HgCd3Te4 (I-42m) / r2SCAN+rVV10 / theoretical energy gap 0.73 eV; vs experiment: Cd0.75Hg0.25Te (alloy, F-43m): optical gap 1.15 eV (film, electrodeposited as x = 0.72, annealed at 300 C with Hg loss, optical absorption)
(100)-oriented MgCO3 surface (Cmcm) / band alignment in G0W0 (on r2SCAN's bands) (remark: about 0.7 eV more on a face of like energy) / ionisation potential of the most stable crystal face from one-shot GW 8.56 eV / G0W0 electron affinity of the most stable surface 0.15 eV
(201)-oriented ThN2 surface (C2/m) / RPBE / energy of hydrogen adsorption with the revised Perdew–Burke–Ernzerhof (RPBE) functional -0.68 eV
K2BeS2 (Ibam) / DFT-r2SCAN / self-trapped hole (STH) binding energy 0.31 eV / single-particle level of the hole polaron measured from the VBM 1.37 eV
Ti3Pt4C2 (R-3m) / DFT-r2SCAN / density 13.19 g/cm3 / atomisation energy per atom 6.41 eV atom⁻¹ / total DOS at the Fermi energy 0.619 per eV per atom
3R-NbSe2 / r2SCAN+rVV10 / shear elastic modulus 26 GPa / E 66 GPa
Cs3Ga13As10 (R-3) / DFT-PBEsol / density 5.38 g/cm3 / energy above the convex hull of competing phases 42 meV per atom / total DOS at the Fermi energy 0.07 per eV per atom
NaNi34Zn23GaGe5 (Cmmm) / DFT-r2SCAN / mean atomic volume 11.7 Å^3/atom
Cs3K3Ba4Ta2O12 (Cm) / DFT-HSE06 / theoretical energy gap 3.96 eV
Cu2WMoO8 (P1) / DFT-r2SCAN / mean atomic volume 11.1 Å^3/atom
(110)-oriented Zr2CN surface (P4/nmm), slab: large / RPBE / energy of hydrogen adsorption with the revised Perdew–Burke–Ernzerhof (RPBE) functional 0.07 eV
(01-15)-oriented Ca2MgSe2F2 surface (R-3m) / DFT-r2SCAN / surface energy σ 0.39 J/m²
GaTaO4 (I41md) / DFT-r2SCAN / theoretical direct band gap 2.94 eV
NaCdInI2Br2 (Pnma) / DFT-r2SCAN / density 3.95 g/cm3 / energy above the convex hull of competing phases 50 meV per atom / atomisation energy per atom 2.40 eV atom⁻¹
TlSbO3 (R-3) / the study of doping limits (r2SCAN+rVV10, against HSE06's band edges) / E_pin(p-type) − E_VBM 0.31 eV / n-type doping limit below the conduction band minimum 0.28 eV
Sr3Ge2Si2Te (I-42m) / r2SCAN+rVV10 / net spin moment 0.00 μ_B/atom
Hf4Zr3SbO16 (P1) / DFT-r2SCAN / shear elastic modulus 88 GPa / E 227 GPa
(110)-oriented YPt2Cu7Au3 surface (Imm2) / DFT-r2SCAN / surface energy σ 1.33 J/m²
RbHf5N6 (R-3m) / DFT-r2SCAN / net spin moment 0.00 μ_B/atom
Cs2AgPaTe4 (Fddd) / DFT-r2SCAN / mean atomic volume 47.1 Å^3/atom
In2TiO5 (Pnma) / r2SCAN+rVV10 / formation enthalpy -2.46 eV atom⁻¹
RbTl3V2O7 (P3m1) / DFT-r2SCAN / formation enthalpy -2.04 eV atom⁻¹
RaTiO3 (R3m) / r2SCAN+rVV10 / shear elastic modulus 40 GPa / E 107 GPa
Gd16Si8O39 (P1) / DFT-HSE06 / theoretical Eg^SOC 4.10 eV
Zn16Sn15TeO48 (R3) / r2SCANh / theoretical Eg^SOC 2.06 eV / density 6.87 g/cm3 / energy above the convex hull of competing phases 51 meV per atom
Ba3Al3TaSi2O14 (P321), hydrogen at an interstitial site (H(i)) / the study of a defect (r2SCAN, against HSE06's band edges) / defect formation energy for a midgap Fermi level, minimized over the allowed atomic chemical potentials 1.01 eV
CoGe (Pnma) / DFT-r2SCAN / density 8.37 g/cm3 / energy above the convex hull of competing phases -83 meV per atom / atomisation energy per atom 4.41 eV atom⁻¹; vs experiment: CoGe (Ni3Sn4 type, C2/m): density 8.24 g/cm³ (pycnometric)
MgCdZn2S4 (Pmm2) / a search for surface states (r2SCAN) (remark: may differ on a face or cut of like energy) / surface band gap (semilocal DFT) 2.23 eV
(001)-oriented HfGe11S24 surface (P2) / r2SCAN+rVV10 / surface energy σ 0.69 J/m²
TmMo6S8 (R-3) / DFT-r2SCAN / density 6.16 g/cm3 / energy above the convex hull of competing phases -15 meV per atom / total DOS at the Fermi energy 0.37 per eV per atom
WAlSi (Fdd2) / RPBE / energy of hydrogen adsorption with the revised Perdew–Burke–Ernzerhof (RPBE) functional -0.41 eV / energy of nitrogen adsorption with the revised Perdew–Burke–Ernzerhof (RPBE) functional -1.07 eV / hydrogen adsorption energy minus nitrogen adsorption energy calculated with the RPBE functional 0.66 eV
orthorhombic Na2CrO4 (Cmcm), (010) surface, no spin / DFT-r2SCAN (remark: may be polar) / surface energy σ 1.22 J/m²